First-principles data

## CCC(C)O on Ru(10-11)
rev-vdW-DF2 results
nearest surface Ru distance from adsorbate C: 2.03 Å
longest C-C bond length in the adsorbate: 1.50 Å
C-O bond length of the adsorbed species: 1.21 Å

## amorphous In-Ga-Zn-O (In:Ga:Zn = 4:2:3), O atom (bonded to 1 In, 1 Ga and 2 Zn at 1.84 to 2.49 Å), defect-free, quenched sample 1
HSE06 on r2SCAN geometries results
remark: such values missed their lab check; a learned potential made the glass; the sign means little, as η is near 1
nuclear quadrupole coupling constant C_Q of ¹⁷O: 2.90 MHz

## the fcc Cu(111) / B32 LiAl(110) junction, listed from the bottom up, matched at 10:2 surface cells, strained by up to 1.2%, each crystal's close-packed rows turned from the last one's by 6°
DFT-PBEsol results
remark: the same calculation in r2SCAN missed its lab check; an idealized interface
work of adhesion between the lower Cu and the upper LiAl: 2.46 J/m²

## adatom of silicon on the Si–Ta-terminated (101) facet of Ta2Si in the CuAl2 structure, ideal cut, lowest-energy termination
DFT-r2SCAN results
remark: not checked against measurements; this ideal face wouldn't be stable in equilibrium; the path runs obliquely to this direction
ν0 along [-1-11] from the Vineyard formula: 84 THz
magnitude of the imaginary frequency at the saddle point, along [-1-11]: 2.4 THz

## 4H-SiC (P63mc), Mg_{Si}-Vac_{C}, on the hexagonal site of Si and the quasi-cubic site of C, net spin 1 μB at charge +1 and 0 μB at charge 0
DFT-HSE06 results
configuration coordinate displacement ΔQ for the +1/0 transition: 0.88 amu^½ Å
largest shift in atomic position between the relaxed +1 and 0 charge states: 0.09 Å

## amorphous In-Ga-Zn-O (In:Ga:Zn = 3:1:2), O atom (bonded to 3 In and 1 Zn; 3.09 Å from the defect) at interstitial H (charge -1; as H on metal; nearest metals Ga at 1.6 Å, In at 2.2 Å, Zn at 3.2 Å, Zn at 3.3 Å and Zn at 3.3 Å)
DFT-r2SCAN results
remark: such values missed their lab check; a learned potential made the glass; usually not the lowest form at this charge; the sign means little, as η is near 1
nuclear quadrupole coupling constant C_Q of ¹⁷O: 1.60 MHz
EFG asymmetry parameter η: 0.94

## Ta (Im-3m), interstitial C, most stable site, C next to 6 Ta
DFT-r2SCAN results
smallest ħω of the three localized C modes in a rigid host lattice: 68 meV
ħω_2 of C in the frozen host (ω1 ≤ ω2 ≤ ω3): 68 meV
vibrational quantum hν of C in a rigid host (stiffest of three modes): 102 meV

## an isolated pair of neutral Ru and Pb atoms, lowest electronic state found, relative to the separate atoms
scalar-relativistic ωB97M-V results
remark: not checked against measurements; lacks spin-orbit coupling, which matters here
pair potential V(r) at r = 1.1 Å: 195.3 eV
pair potential V(r) at r = 1.2 Å: 128.2 eV
pair potential V(r) at r = 1.3 Å: 84.37 eV
pair potential V(r) at r = 1.4 Å: 55.07 eV
pair potential V(r) at r = 1.5 Å: 35.51 eV
pair potential V(r) at r = 1.6 Å: 22.45 eV

## amorphous phase of Zn2SiO4, reaction Zn-O + H2O → Zn-OH + H-O of one molecule with one Zn-O bond, at one 2.07 Å bond picked as typical, with the attacked Zn bonded to 5 O, and the leaving O to 1 Si and 3 Zn at angles of 96°, 117° and 121° to the bond
PBE0-D3(BJ) on r2SCAN+rVV10 geometries results
remark: barely checked against measurements; a learned potential made the glass; other bonds change too; probably about 0.2 eV too low, to judge by coupled cluster on molecules; the search is unsure in glasses with a metal; a higher saddle may lie on the way
ETS (vs. free gas + empty glass): 1.27 eV
energy barrier relative to the most stable pre-reaction complex at the bond: 0.68 eV

## aqueous-phase scission of the silicon–oxygen bond in Si(OSiH3)F2-OSiH3 (a molecular model for SiO2) by H2O2 (whose oxygen–oxygen bond stays intact), 3 further explicit waters, etchant at 1 mol/L, associative path
PBE0-D3(BJ)/SMD//B3LYP-D4 results
remark: this method missed its lab check
reactant-complex free energy at 25 °C, referenced to the free reactants: 34.4 kJ mol⁻¹
ΔG(separated reactants → intermediate adduct) at 25 °C: 57.3 kJ mol⁻¹
Gibbs free energy of TS2 (Si–O bond cleavage with H transfer) relative to the separated reactants at 25 °C: 77.8 kJ mol⁻¹
ΔG of the product complex vs. separated reactants (25 °C): 62.5 kJ mol⁻¹

## single gas-phase pair of neutral Li and Ca atoms, lowest electronic state found, classical scattering by the repulsive part of the potential, Ca striking Li at rest, by laboratory energy
scalar-relativistic r2SCAN results
remark: not checked against measurements
nuclear stopping cross section at 677 eV: 295 eV Å²
nuclear stopping cross section at 2032 eV: 390 eV Å²
nuclear stopping cross section at 6775 eV: 491 eV Å²
nuclear stopping cross section at 20325 eV: 492 eV Å²

## gas-phase dissociation Ru(C2Me2)(CO)4 → Ru(CO)4 + MeC≡CMe, C2Me2: 2-butyne
ωB97M-V//ωB97X-D3(BJ) results
remark: not checked against measurements
energy required to break the bond at T = 0 K: 1.09 eV

## InGaZnO4 (amorphous), O atom (neighbours Zn at 1.95 Å (which has 4 O), In at 2.18 Å (5 O), In at 2.21 Å (4 O), In at 2.26 Å (5 O); 3.16 Å from the defect) at an O vacancy (charge +1; the missing O was bonded to 2 In and 1 Zn; nearest metals In at 1.9 Å, In at 2.2 Å, Zn at 2.5 Å, Ga at 3.4 Å and Ga at 3.6 Å)
DFT-r2SCAN results
remark: a learned potential made the glass; this form is never the stable one in HSE06
s-orbital spin population in the atom's PAW sphere: 0.004 electrons
atomic p spin population (PAW sphere): 0.036 electrons

## the gas-phase dissociative ionization e⁻ + EtNH2 → CH3CHNH2⁺ + H + 2 e⁻, parent molecule: ethylamine
r2SCAN-D4//ωB97X-D3(BJ) results
thermochemical threshold at 0 K: 9.43 eV

## beta-Ga2O3 (C2/m), C on O's site next to a vacancy of O, charge +2, on the O site with 4 Ga at 1.87 to 2.08 Å and the O site with 3 Ga at 1.84 to 1.94 Å, atom: Ga with 4 O at 1.88 to 2.19 Å and 1 C at 1.97 Å, 2.0 Å from the defect
PBEsol ΔSCF on r2SCAN geometries results
remark: such values missed their lab check, which had only other elements
Ga 2p binding energy shift with respect to the corresponding site in the pristine bulk: 0.43 eV
Ga 2p binding energy minus its site-averaged value in the defect-free lattice: 0.36 eV

## reaction Al(iPr-amd)(C2H5)2* → Al(iPr-amd)(C2H5)* + C2H5* on Al-terminated θ-CuAl2(001), iPr-amd: N,N'-diisopropylacetamidinate
harmonic transition-state theory on r2SCAN+rVV10//rev-vdW-DF2 results
remark: the same calculation in rev-vdW-DF2 missed its lab check on barriers
log10 of the rate constant of the forward reaction in s⁻¹ at 200 °C: 4.8
log10 of the rate constant of the forward reaction in s⁻¹ at 300 °C: 6.2
log10 of the rate constant of the forward reaction in s⁻¹ at 400 °C: 7.1
log10 of the backward rate constant in site⁻¹ s⁻¹ at 300 °C and unit coverages: 1.6
log10 of the reactive uptake coefficient per gas-surface collision at T = 300 °C: -6.3

## bare RuAl(110) surface, C atom (in CH3; bonded to 3 H, and to Al and 2 Ru of the surface) of reacted Pt(MeCp)Me3 (split into C8H12Pt (on Al and Ru), CH3 (on Al and Ru) and H (on Ru)), coverage 1.00 per nm²
PBEsol ΔSCF on r2SCAN+rVV10 geometries results
remark: not checked against measurements; other products may be lower
C 1s binding energy plus the adsorbate-free surface's work function, minus the 1s binding energy of C bonded to 3 H and Pt in gas-phase Pt(MeCp)Me3: -0.38 eV

## parallel-plate capacitor of wurtzite-type Al0.75Sc0.25N(0001) with both W(110) plates grounded, 8 cation planes thick, ordered alloy with zigzag chains of the rarer cation, bcc W strained to fit the film, abrupt single-domain model
r2SCAN+rVV10 results
remark: not checked against measurements; the electrode is strained by up to 6.7%
out-of-plane electric field Ez inside the film (negative if antiparallel to P): 5.1 MV/cm

## gaseous ZrF4(CO), name: carbonyltetrafluorozirconium
B2GP-PLYP-D3(BJ)//ωB97X-D3(BJ) results
remark: not checked against measurements; DFT may falsely share the charge between the ion's pieces
adiabatic ionisation potential (AIP) for forming the cation as weakly bound fragments: 12.23 eV

## fluorosilicate glass (SiOF) with 7% F (modelled as Si36F8O68), one NO molecule, at one cell's bottleneck, in a ring of 9 Si and 9 O atoms, centred 1.58 Å from the nearest atom of the undisturbed glass, closest contact N to F 2.38 Å
rev-vdW-DF2 on r2SCAN+rVV10 geometries results
remark: not checked against measurements; the glass is a bond-switching model; the search can miss sites where the gas takes an electron or reacts; a lower path may be missing
permeation activation energy EP (maximum along the most favorable pathway through the glass, measured from the free gas): 0.68 eV
Ea for diffusion (highest transition state on the easiest route through the glass vs. the most stable site): 0.99 eV

## 2H-AlN, Os_{Al} defect, in its lowest form at each charge
DFT-HSE06 results
remark: not checked against measurements
(+1/0) charge transition level above the VBM at -1.5% hydrostatic volume change: 3.211 eV
(+1/0) charge transition level above the VBM at +1.5% hydrostatic volume change: 3.179 eV
(+1/0) charge transition level above the VBM at -2% biaxial strain in the (001) plane: 3.458 eV
(+1/0) charge transition level above the VBM at +2% biaxial strain in the (001) plane: 2.921 eV
thermodynamic transition level (+1/0) relative to the valence band maximum, uniaxial stress along [100] giving -1% strain, energetically preferred orientation: 3.208 eV
thermodynamic transition level (+1/0) relative to the valence band maximum, uniaxial stress along [100] giving +1% strain, energetically preferred orientation: 3.120 eV

## clean m-ZrO2(-111), C atom (in C5H7O2; bonded to O and 2 C; one of 2 alike) of reacted acetylacetone (enol) (split into C5H7O2 (on Zr) and H (on O)), coverage 0.75 per nm²
HSE06 ΔSCF on r2SCAN+rVV10 geometries results
remark: its lab check passed, but had no case like this; other products may be lower
C 1s BE (vs. E_vac of the adsorbate-free surface, one-point calibration to experiment): 292.35 eV

## substrate-free HfO2 film 3 cation layers thick, cut parallel to the (-111) plane of the monoclinic P21/c crystal, with 4 × (O replaced by 2 F) on each face per 44 Å² cell
HSE06 on r2SCAN+rVV10 geometries results
remark: not checked against measurements; the k-mesh can miss a band edge
IP (average of both sides): 10.98 eV
χ (mean of both faces): 4.61 eV
computed electronic band gap (counting any surface states): 6.37 eV

## zinc blende GaN doped with 16.7% Lu on the cation sites, stress-free, one quasi-random Ga40Lu8N48 cell
r2SCAN+rVV10 results
average Bader charge of Ga: 1.63 e
average Bader charge of Lu: 1.93 e
average Bader charge of N: -1.68 e